First-principles data

| Formula | Symmetry | Functional | Result |
|---|---|---|---|
| Al2CrCl8 | Pca21 | r2SCAN+U+rVV10 | shear modulus G 7.2 GPa; E-modulus 17.9 GPa; ν 0.24; density 2.30 g cm⁻³; B 11.2 GPa; universal elastic anisotropy index 0.61 |
| LaTaO4 | P21/c | r2SCAN meta-GGA | magnitude of C_Q(Ta) 2666 MHz; frequency of the uppermost Ta NQR line 570 MHz |
| Sr11Ge4N6 | P4/nbm | r2SCAN meta-GGA | average QTAIM charge of Sr 1.36 e; average QTAIM charge of Ge -0.97 e; average QTAIM charge of N -1.85 e |
| CoC6O2N6H8 | C2/m | r2SCAN+rVV10 | average QTAIM atomic volume of Co 8.7 Å3; average QTAIM atomic volume of C 8.3 Å3; average QTAIM atomic volume of O 13.8 Å3; average QTAIM atomic volume of N 18.2 Å3; average QTAIM atomic volume of H 5.3 Å3 |